With r2SCAN+U, we obtain for CoGa2O5 (space group C2/m) a volume of 11 Å³/atom. With r2SCAN meta-GGA, we obtain for Sm2CrN3 (space group Immm) (remark: 4f moments left out) a net magnetic moment of 0.0 μB/atom. With r2SCAN meta-GGA, we obtain for lead(II) fluoride (space group P4_12_12, tetragonal) a formation energy of -2.5 eV/atom. As measured, PbF2 (orthorhombic, Pnma) has a formation enthalpy of -664 kJ/mol. Calculations on Y8Si (space group C2/m, monoclinic) with r2SCAN meta-GGA yield a largest atomic moment of 0.30 μB, a magnetisation of 0.00 T, a size of the spin polarisation at Fermi level of 0.00 % and a lead of parallel spins over the best other order of -11 meV per magnetic atom.